First-principles data

gaseous ZnS, name: zinc monosulfide / binary-encounter-Bethe (BEB) theory on Hartree-Fock orbitals with an ωB97M-V threshold (remark: not checked against measurements) / total ionization cross section at an incident electron energy of 10 eV: 0.739 Å² / total ionization cross section at an incident electron energy of 12 eV: 1.98 Å² / total ionization cross section at an incident electron energy of 15 eV: 3.62 Å² / total ionization cross section at an incident electron energy of 20 eV: 5.43 Å² / total ionization cross section at an incident electron energy of 30 eV: 7.27 Å² / total ionization cross section at an incident electron energy of 50 eV: 8.21 Å²
gaseous TaCl4(acac), name: (acetylacetonato)tetrachlorotantalum / binary-encounter-Bethe (BEB) theory on Hartree-Fock orbitals with an ωB97M-V threshold (remark: not checked against measurements; Hartree-Fock's electronic state may differ from DFT's) / total ionization cross section at an incident electron energy of 10 eV: 0.0520 Å² / total ionization cross section at an incident electron energy of 12 eV: 0.398 Å² / total ionization cross section at an incident electron energy of 15 eV: 2.84 Å² / total ionization cross section at an incident electron energy of 20 eV: 8.96 Å² / total ionization cross section at an incident electron energy of 30 eV: 18.2 Å² / total ionization cross section at an incident electron energy of 50 eV: 26.3 Å²
gaseous GeMe(vinyl), name: methyl(vinyl)germanium / binary-encounter-Bethe (BEB) theory on Hartree-Fock orbitals with an ωB97M-V threshold (remark: not checked against measurements) / total ionization cross section at an incident electron energy of 10 eV: 0.509 Å² / total ionization cross section at an incident electron energy of 12 eV: 1.39 Å² / total ionization cross section at an incident electron energy of 15 eV: 2.80 Å² / total ionization cross section at an incident electron energy of 20 eV: 5.45 Å² / total ionization cross section at an incident electron energy of 30 eV: 9.02 Å² / total ionization cross section at an incident electron energy of 50 eV: 11.6 Å²
gaseous GeH2Me, name: dihydrido(methyl)germanium / binary-encounter-Bethe (BEB) theory on Hartree-Fock orbitals with an ωB97M-V threshold (remark: not checked against measurements) / total ionization cross section at an incident electron energy of 10 eV: 0.339 Å² / total ionization cross section at an incident electron energy of 12 eV: 0.671 Å² / total ionization cross section at an incident electron energy of 15 eV: 1.64 Å² / total ionization cross section at an incident electron energy of 20 eV: 3.45 Å² / total ionization cross section at an incident electron energy of 30 eV: 5.85 Å² / total ionization cross section at an incident electron energy of 50 eV: 7.41 Å²
gaseous PtCl(CO)2, name: dicarbonylchloroplatinum / binary-encounter-Bethe (BEB) theory on Hartree-Fock orbitals with an ωB97M-V threshold (remark: not checked against measurements; Hartree-Fock's electronic state may differ from DFT's) / total ionization cross section at an incident electron energy of 10 eV: 0.0888 Å² / total ionization cross section at an incident electron energy of 12 eV: 0.472 Å² / total ionization cross section at an incident electron energy of 15 eV: 1.75 Å² / total ionization cross section at an incident electron energy of 20 eV: 4.14 Å² / total ionization cross section at an incident electron energy of 30 eV: 8.25 Å² / total ionization cross section at an incident electron energy of 50 eV: 12.0 Å²
gaseous WCl4Br, name: bromotetrachlorotungsten / binary-encounter-Bethe (BEB) theory on Hartree-Fock orbitals with an ωB97M-V threshold (remark: not checked against measurements; its ionization threshold is unsure; Hartree-Fock's electronic state may differ from DFT's) / total ionization cross section at an incident electron energy of 10 eV: 0.0856 Å² / total ionization cross section at an incident electron energy of 12 eV: 0.284 Å² / total ionization cross section at an incident electron energy of 15 eV: 2.06 Å² / total ionization cross section at an incident electron energy of 20 eV: 6.86 Å² / total ionization cross section at an incident electron energy of 30 eV: 13.3 Å² / total ionization cross section at an incident electron energy of 50 eV: 18.3 Å²
gaseous In(OEt), name: ethoxoindium / binary-encounter-Bethe (BEB) theory on Hartree-Fock orbitals with an ωB97M-V threshold (remark: not checked against measurements) / total ionization cross section at an incident electron energy of 10 eV: 0.298 Å² / total ionization cross section at an incident electron energy of 12 eV: 0.885 Å² / total ionization cross section at an incident electron energy of 15 eV: 2.01 Å² / total ionization cross section at an incident electron energy of 20 eV: 4.25 Å² / total ionization cross section at an incident electron energy of 30 eV: 7.45 Å² / total ionization cross section at an incident electron energy of 50 eV: 10.4 Å²
gaseous Si(vinyl)4, name: tetravinylsilane / binary-encounter-Bethe (BEB) theory on Hartree-Fock orbitals with an ωB97M-V threshold (remark: not checked against measurements) / total ionization cross section at an incident electron energy of 10 eV: 0.0539 Å² / total ionization cross section at an incident electron energy of 12 eV: 1.15 Å² / total ionization cross section at an incident electron energy of 15 eV: 3.65 Å² / total ionization cross section at an incident electron energy of 20 eV: 8.34 Å² / total ionization cross section at an incident electron energy of 30 eV: 15.4 Å² / total ionization cross section at an incident electron energy of 50 eV: 21.2 Å²